wurtzite GaN (P63mc), Na on Ga's site, charge 0, spin 1, about Cs symmetry, nucleus: Ga with 4 N at 1.93 to 1.94 Å, 1.94 Å from the atom with the most spin, mean of 2 alike, the higher in isotropic coupling's size of 2 such by r²SCAN on HSE06 geometries -> ⁶⁹Ga quadrupole coupling constant 12.4 MHz, Voronoi spin population of the atom -0.007 electrons
β-Ga₂O₃ (C2/m), N substituting for O complexed with N substituting for O, charge +1, spin 1/2, on the O site with 3 Ga at a mean 1.87 Å and the O site with 3 Ga at a mean 1.87 Å, about C2h symmetry, nucleus: Ga with 5 O at 1.90 to 2.08 Å and 1 N at 2.30 Å, 2.3 Å from the atom with the most spin, mean of 2 alike by DFT-HSE06 (remark: this charge is never the stable one) -> ⁶⁹Ga quadrupole coupling constant 19.3 MHz, EFG asymmetry parameter η 0.59, Voronoi spin population of the atom 0.028 electrons, s-orbital spin population in the atom's PAW sphere 0.004 electrons, atomic p spin population ρ_p (PAW sphere) 0.011 electrons, d-orbital spin population in the atom's PAW sphere 0.010 electrons